Simulation summary

| Crystal | Space group | Case | Functional | Remark | Result |
|---|---|---|---|---|---|
| Ni₄Zn₃Ga | Pmma, no. 51 | - | PBEsol | - | density of states within about 0.4 eV of the Fermi level 0.415 states/eV per atom |
| delafossite ScCuO₂ | R3̄m, no. 166 | platinum dopant on a copper site, 1 in 7 | PBEsol | - | substitution energy 1.3 eV |
| Al₅P₂As₃ | C2, no. 5 | - | BEEF-vdW | - | hole mass (harmonic mean over directions) 0.303 m_e |
| NbPd₁₂Sn₃ | P4/mmm, no. 123 | neutral tin-on-palladium antisite (site 2 of 5), 32-atom cell, from the pure elements | rSCAN | doubtful: it includes the strain energy of another functional's geometry | formation energy 2.3 eV |
| Cs₂Cu₂SSe | Amm2, no. 38 | neutral copper-on-sulfur antisite, 36-atom cell | DD-RSH-CAM | - | theoretical widest gap near the Fermi level 1.982 eV; theoretical gap between filled and empty levels 1.734 eV; net spin moment of the cell 1 μB; largest spin moment on one atom 0.088 μB |
| Hf4Zr3N7 | C2/m | - | r²SCAN | - | density of states within about 0.4 eV of the Fermi level 0.312 states/eV per atom |
| K2CaBr4 | C2/m | - | r²SCAN | - | formation energy -2.2 eV per atom |
| CaRh₂B₂ | Fddd, no. 70 | neutral vacancy on the calcium sublattice, 30-atom cell, from the pure elements | PBEsol | - | formation energy 3.6 eV |
| Zr4CuGa | I422 | neutral Ga-on-Zr antisite, 24-atom cell | r²SCAN | - | mean outward shift of the defect site's first shell of neighbours 0.000 Å; largest shift of a host atom 0.067 Å |
| HfZr₄MoN₆ | P3m1, no. 156 | - | vdW-DF2 | - | density of states within about 0.4 eV of the Fermi level 0.429 states/eV per atom |
| Pt₄S₂Se₃Te₃ | - | antimony dopant on a tellurium site (site 1 of 3) in a sheet, 1 in 6 | r2SCAN+D3(BJ)-ATM | - | substitution energy 0.1 eV |
| NaMgSO₄F | C2/c, no. 15 | neutral magnesium-on-sulfur antisite, 32-atom cell | LDA | - | theoretical widest gap near the Fermi level 3.195 eV; theoretical gap between filled and empty levels 0.224 eV |
| In4AlAs3Sb2 | R3m | - | PBEsol | - | volume 30 Å³ per atom |
| Cd4S3Se | P-4m2 | In substituting for Cd (next to 2 S and 2 Se), 1 in 16 | r2SCAN+rVV10+SOC | - | substitution energy 0.9 eV |
| Ru4Rh5 | I4/mmm | Pd substituting for Rh (next to 8 Rh and 4 Ru), 1 in 15 | r²SCAN | - | substitution energy 0.2 eV |
| AuAgSb (110) | F4̄3m, no. 216 | 18.2 Å film | PBEsol | - | surface energy 0.6 J/m² |
| Au₄InSnSb₂ (100) | I4/mmm, no. 139 | 8.5 Å film | optB88-vdW | doubtful | density of states within about 0.2 eV of the Fermi level 0.405 states/eV per atom |
| PdBr₃ | C2/m, no. 12 | - | r2SCAN+D3(BJ) | - | theoretical band gap 0.0 eV |
| ZrTa₅Mo₆ | C2/m, no. 12 | neutral vacancy on the tantalum sublattice (site 2 of 3), 24-atom cell, from the pure elements | r²SCAN | - | formation energy 4.6 eV |
| Ti4NiGaN2 | P-6m2 | - | PBEsol+DMFT | - | largest lasting moment of a d shell in the paramagnet 0.120 μB; largest instantaneous moment of a d shell 1.550 μB |
| VMo₂O₈ | P3̄m1, no. 164 | - | r²SCAN | - | density of states within about 0.4 eV of the Fermi level 0.210 states/eV per atom; spin polarisation near the Fermi level 99.34 %; largest spin moment on one atom 0.906 μB |
| theta-Al2Cu | I4/mcm | Nb substituting for Cu, 25% Nb | LDA | - | density of states within about 0.4 eV of the Fermi level 0.430 states/eV per atom |
| ScInTe₂ (112̄0) | R3̄m, no. 166 | 10.4 Å film | N12 | doubtful: it includes the strain energy of another functional's geometry | surface energy 0.4 J/m² |
| HfTaSi | Ima2, no. 46 | - | r2SCAN+SOC | - | theoretical band gap 0.0 eV |
| Al₂S₃ | Cmc2₁, no. 36 | - | LDA | - | electron effective mass 0.51 electron masses |
| Na₄GaI₅ | C2/m, no. 12 | - | PBEsol | - | formation energy -1.2 eV per atom |
| YbH₂O₂Cl | P2₁/m, no. 11 | hafnium dopant on an ytterbium site, 8.33% Hf | r2SCAN-L | - | density of states within about 0.4 eV of the Fermi level 0.085 states/eV per atom |
| HfTiSSe₃ | P3m1, no. 156 | iodine dopant on a selenium site (site 6 of 6), 1 in 18 | mBEEF | - | density of states within about 0.4 eV of the Fermi level 0.336 states/eV per atom |
| YZnFeO₆ | P312, no. 149 | - | r2SCAN-L | doubtful: it includes the strain energy of another functional's geometry | energy of mixing from YZn2O6 and YFe2O6 in the P-31m structure -63.06 meV/atom |
| Sr₂PtH₆ | Cmce, no. 64 | neutral native hydrogen interstitial, 36-atom cell | PBEsol | doubtful: it relaxed to a cell whose proportions differ from the given one's by over 8% | theoretical gap between filled and empty levels 0.000 eV |
| Cu₈Sn (001) | I4/mmm, no. 139 | 7.4 Å film | r²SCAN | doubtful: the k-mesh, or the interpolation on it, may be too coarse | work function 4.5 eV |
| Zr₃AuC (110) | Cmcm, no. 63 | 6.5 Å film | HSE06 | doubtful: it includes the strain energy of another functional's geometry | surface energy 2.1 J/m² |